{"compound": "YScMg14", "space_group": "F-43m", "method": "r²SCAN", "remark": "the magnetic order is undecided", "largest atomic moment [μB]": 0.19, "magnetisation [T]": 0.00, "size of the spin polarisation at Fermi level [%]": 4, "lead of parallel spins over the best other order [meV per magnetic atom]": 3}
{"compound": "(011) Sr2MgPt2 surface", "space_group": "Immm", "method": "r²SCAN", "surface energy [J/m2]": 0.8}
{"compound": "YGa", "space_group": "Cmcm", "method": "r²SCAN", "density [g/cm³]": 5.51, "energy above competing phases [meV/atom]": -34, "cohesive energy [eV/atom]": 4.24, "states at Fermi level [per eV per atom]": 0.53}
{"compound": "TaPtSi", "space_group": "Pnma", "method": "r²SCAN", "volume [Å³/atom]": 15}
{"compound": "(100) Ti2CO surface", "space_group": "I41/amd", "method": "the study of adsorption in HSE06+D4 (starting from r²SCAN's structures)", "adsorption energy of H by HSE06+D4 [eV]": -0.19}
{"compound": "Si33C31", "space_group": "Pm", "system": "neutral V(Si)", "method": "r²SCAN", "change of the net moment by a vacancy [μB]": 0.00}
{"compound": "Hf4Ni2O", "space_group": "Fd-3m", "method": "r²SCAN", "flatness of the equilibrium shape": 1, "elongation of the equilibrium shape": 1}
{"compound": "LiCa4GaAs2Te3", "space_group": "P2/m", "method": "HSE", "calculated band gap [eV]": 1.0}